Calculated properties

* hexagonal Li₁₈SbAs₅ (P-62m): AM05 directional harmonic mean hole mass ⟨1/m_h*⟩⁻¹ 0.465 m₀, excess enthalpy over a mechanical mixture of P63/mmc Li₃Sb and P63/mmc Li₃As 6.563 meV per atom
* rhombohedral GeSb₂Se₄ (R3m), 2D form, 2 layers: rev-vdW-DF2 nearest-neighbor distance averaged over all atoms 2.780 Å, geometric thickness (center to center of the outermost atoms) 23.66 Å
* matlockite-type BaFCl (P4/nmm), (100) surface, 4.4 Å film: rev-vdW-DF2 electron affinity 2.20 eV
* monoclinic TiGeO₄(001) (P2₁/c), 7.4 Å film: optB88-vdW (remark: doubtful: it includes the strain energy of another functional's geometry) γ_surf 1.44 J m-2
* monoclinic TiTaSi₄ (P2₁/m), neutral missing Si atom (VSi) (site 4 of 4), 24-atom cell, from the pure elements: PET-OMat-S (machine-learned potential) formation energy E_f 0.89 eV
* cubic LiAg₂Ga (Fm-3m), Cd incorporated on the Ag sublattice (CdAg), 1 in 16: LDA (remark: doubtful: it includes the strain energy of another functional's geometry) energy of substitution 0.23 eV
* hexagonal WHfS₂Te₂ (P-6m2): r2SCAN+rVV10 near-Fermi-level density of states (DOS, window half-width ≈ 0.4 eV) 0.394 states/eV per atom
* RbAuS (Cmcm), (100) surface, 9.9 Å film: PBEsol+D3(BJ) electron affinity 2.28 eV
* M'-YTaO₄(010) (P2/c), 10.8 Å film: AM05 electron affinity 3.30 eV
* hexagonal NiAl₇(11-20) (P-6m2), 7.1 Å film: PET-OMat-S (machine-learned potential) γ_surf 0.92 J m-2
* monoclinic Ta₂NbVO₁₀ (Pm): PET-OMAD-S (machine-learned potential) highest Γ-point phonon frequency of the simulation cell 1006 cm-1, excess enthalpy over a mechanical mixture of P2/m TaNbO₅ and P2/m TaVO₅ 0.948 meV per atom
* In3Ga3As5P (Cm): MACE-MPA-0 (machine-learned potential) bulk modulus 56 GPa
* orthorhombic ordered Sn₀.₅Ge₀.₂₅Si₀.₂₅O₂ (Cmm2), Nb incorporated on the Sn sublattice (NbSn) (site 2 of 2), 1 in 8: PBEsol calculated largest gap near E_F 1.689 eV, calculated electronic gap between occupied and empty levels 0.000 eV
* alpha-NiS(10-10) (P6₃/mmc), 6.0 Å film: LDA (remark: doubtful) near-Fermi-level density of states (DOS, window half-width ≈ 0.2 eV) 0.550 states/eV per atom
* hexagonal CrN(11-20) (P-6m2), 7.9 Å film: PBEsol (remark: doubtful) γ_surf 3.04 J m-2
* trigonal ordered Sn₀.₁₂₅Ge₀.₂₅Si₀.₆₂₅ (P3m1), Sb incorporated on the Ge sublattice (SbGe) (next to 1 Ge and 3 Si), 1 in 8: TPSS (remark: doubtful: it includes the strain energy of another functional's geometry) energy of substitution 0.83 eV
* monoclinic ordered K₂NaAlAs₁.₅P₀.₅ (Cm): PBE G_VRH 14.82 GPa, VRH-averaged elastic modulus E 36.34 GPa, highest Γ-point phonon frequency of the simulation cell 351.5 cm-1, excess enthalpy over a mechanical mixture of Ibam K₂NaAlAs₂ and Ibam K₂NaAlP₂ 1.013 meV per atom, Poisson's ratio ν_H in the Hill approximation 0.226, polycrystalline P-wave velocity 4.027 km s⁻¹
* tetragonal AgI, 2D form, 3 layers: PBE+D4 cleavage energy E_cl 0.32 J m-2
* ZnGeN2 (R3m), (11-20) surface, 9.7 Å film: PBE γ_surf 1.06 J m-2
* CdZnO2 (Pmc21), (010) surface, 6.1 Å film: HSE06@PBE calculated minimum direct band gap 2.255 eV
* orthorhombic CuSn₄(110) (Ccce), 11.1 Å film: LDA (remark: doubtful) near-Fermi-level density of states (DOS, window half-width ≈ 0.2 eV) 0.464 states/eV per atom
* BaCa3Zr4O12 (P-42m): r2SCAN mass density 4.960 g cm⁻³, nearest-neighbor distance averaged over all atoms 2.177 Å, lattice constant a 5.723 Å, c-axis lattice parameter 8.323 Å, mean bond length at the Ba site for 12-fold coordination 2.952 Å, mean bond length at the Ca site for 12-fold coordination 2.892 Å
* trigonal TiSiC₂ (P3m1): PBEsol G_VRH 75.62 GPa, VRH-averaged elastic modulus E 200.3 GPa, C11 340.6 GPa, C12 115.6 GPa
* orthorhombic ordered InTe₀.₅S₀.₅(110) (Pmn2₁), 7.8 Å film: TPSS (remark: doubtful: it includes the strain energy of another functional's geometry) γ_surf 0.10 J m-2